Calculated properties

* NbMoAl₆ in Cmmm, no. 65: DFT-PBEsol bulk modulus 140 GPa
* K₂BiCPO₇ in P2₁/m, no. 11, +1.5% [100] uniaxial strain: HSE06@PBE theoretical band gap 5.3 eV
* tetragonal Ba122 in I4/mmm, no. 139, -0.8% [001] uniaxial strain: PET-OMat-S (machine-learned potential) energy relative to the unstrained cell 0.159 meV/atom, uniaxial stress, positive in tension -0.294 GPa
* GeYSb₃Te₇ in P3m1, no. 156: rev-vdW-DF2 hole mass (harmonic mean over directions) 0.147 m_e